## CuMg2O3(001) surface [C2/m, No. 12], terminated by Mg over O, from the bulk band edges
hybrid DFT (HSE06) results
ionisation energy: 4.91 eV

## BaY2Si2O7F2 [P-1, No. 2], chlorine incorporated on the oxygen sublattice, 2i position, fractional coordinates 0.29, 0.55, 0.64
DD-RSH-CAM results
remark: further charges may be stable
(+1/-1) level relative to the valence band maximum: 6.54 eV
(+1/-1) level's depth below the conduction band minimum: 2.50 eV